Calculated properties

The reaction Ru(C6H6)(chd) → Ru(C6H6)* + chd (Ru(C6H6)(chd) = (benzene)(1,3-cyclohexadiene)ruthenium) at a full inhibitor layer of (dimethylamino)trimethylsilane (bound by SiMe3(NMe2) + H* → SiC3H9* + C2H7N; 2.8 per nm²) on a-SiO2 with a surface OH coverage of 4.1 per nm² (1.45 nm² cell, gas at 10 Pa) was studied in transition-state theory on optB88-vdW//r2SCAN+rVV10 (remark: not checked against measurements; a higher saddle may lie on the way; a spectator ligand has slipped on or left its metal; from a constrained structure, not a true saddle; one patch of a glass that a learned potential made; the constraint may raise the top; the slab has a lower form; the true top may be higher; with estimated vibrations), where its log10 of the net rate per site in s⁻¹ at 150 °C, ignoring competing reactions equals -44.0, its log10 of the net rate per site in s⁻¹ at 250 °C, ignoring competing reactions equals -35.8 and its log10 of the net rate per site in s⁻¹ at 350 °C, ignoring competing reactions equals -30.3.